DFT-HSE06 gives the Cs₂TiCl₃Br₃(11-20) surface (R3m, No. 160) (14.8-Å-thick slab) a calculated band gap of 2.92 eV. DFT (LDA) gives a neutral Cu interstitial in Se (P3121) (27-atom cell, from the pure elements) (remark: doubtful: it includes the strain energy of another functional's geometry) a formation energy of 1.04 eV.